formula & symmetry & method & permittivity at 633 nm (ε1) & permittivity at 633 nm (ε2) \\
\hline
monoclinic Y₂Mg₃Ag₂ & C2/m, no. 12 & DFT-r2SCAN & -9.2 & 15 \\